{"formula": "HfPtTe4", "sg": "P-3m1, trigonal", "case": "Hf_Te^{0} (next to 3 Hf), 24-atom simulation cell, with respect to the elemental phases", "xc": "HSE06", "remark": "doubtful: it includes the strain energy of another functional's geometry", "E_f [eV]": 4.4}
{"formula": "HfMgZnZr", "sg": "P4mm, tetragonal", "case": "W_Hf, substituted fraction x = 1/8", "xc": "PBEsol", "substitutional energy [eV]": 1.1}
{"formula": "Ba2Rh", "sg": "P-3m1", "case": "(11-20) surface, 8.8 Å film", "xc": "HISS", "remark": "doubtful: it includes the strain energy of another functional's geometry", "surface energy σ [J m⁻²]": 0.3}
{"formula": "Bi2F8Ni", "case": "Pb_Bi in a sheet, substituted fraction x = 1/6", "xc": "r2SCAN+rVV10", "remark": "not the ground state", "CBM depth below vacuum [eV]": 7.4}
{"formula": "As2SSc4Se", "sg": "P2/m, monoclinic", "case": "V_As^{0} (site 1 of 2), 32-atom simulation cell, with respect to the elemental phases", "xc": "HSE06", "remark": "doubtful: it includes the strain energy of another functional's geometry", "E_f [eV]": 3.8}
{"formula": "NbS2Se2W", "sg": "P3m1, trigonal", "case": "I_Se (site 3 of 4), substituted fraction x = 1/16", "xc": "r2SCAN+rVV10", "substitutional energy [eV]": 0.0}
{"formula": "F4Rb2V", "sg": "I4/mmm, tetragonal", "case": "Ba_Rb, substituted fraction x = 1/8", "xc": "HSE06", "remark": "doubtful", "total spin magnetic moment of the cell [μ_B]": 0.000, "largest on-site spin moment [μ_B]": 2.446}
{"formula": "cubic CaO3Si perovskite", "xc": "vdW-DF-cx", "calculated maximum gap around the Fermi energy [eV]": 3.929, "calculated energy of the lowest unoccupied state relative to the highest occupied state [eV]": 3.929}
{"formula": "BaGe2IrRu (100) surface", "sg": "I-4m2, tetragonal", "case": "8.5 Å slab", "xc": "vdW-DF2", "CBM depth below vacuum [eV]": 3.6}
{"formula": "Al3NbTi2 (11-20) surface", "sg": "P-3m1, trigonal", "case": "9.0 Å slab", "xc": "PBEsol", "surface energy σ [J m⁻²]": 1.8}
{"formula": "Cd6ZnTe7", "sg": "R3m", "case": "neutral Te vacancy (site 7 of 7), 42-atom cell, from the pure elements", "xc": "MACE-MPA-0+D3(BJ) (machine-learned potential)", "E_f [eV]": 2.2}
{"formula": "Zn2SnSiP4", "sg": "I-4", "case": "In substituting for Si, 1 in 5", "xc": "r2SCAN-L", "remark": "doubtful: it includes the strain energy of another functional's geometry", "substitutional energy [eV]": 0.9}